## intermediate of H3PO4-mediated Ti-N bond scission in TiF3-NHTi(OH)3 (cluster model of the surface oxide on Ti nitride) in water, 3 further explicit waters, etchant at 1 mol/L, a path on which the metal first binds the new group; at this point: with the bond whole and a new group other than water on the metal
B3LYP-D4/C-PCM results
d(Ti–N) for the bond to the leaving group: 2.057 Å

## product complex of the gas-phase protolysis Ti(N(CH3)2)2Cl2 + HCl → Ti(N(CH3)2)Cl3 + HN(CH3)2, calculated as a singlet
ωB97X-D3(BJ) results
length of the Ti–N bond that is cleaved in the reaction: 2.35 Å
Mayer bond order of the Ti–N bond broken in the reaction: 0.36
length of the H–Cl bond that is cleaved in the reaction: 2.94 Å
Mayer bond order of the H–Cl bond broken in the reaction: 0.00
d(Ti–Cl) for the bond formed by the reaction: 2.25 Å
Ti-Cl Mayer bond order (bond formed by the reaction): 1.01

## the third transition state in the aqueous cleavage of the Ti-N bond of Ti(OH)3-NH2 (a cluster model of the oxidised surface of a nitride of Ti) by H2O2 (keeping its O-O bond), 3 further explicit waters, etchant at 1 mol/L, a path on which the metal first binds the new group; at this point: H transfer
B3LYP-D4/C-PCM results
d(Ti–N) for the bond to the leaving group: 2.242 Å
magnitude of the unstable-mode frequency: 598 1/cm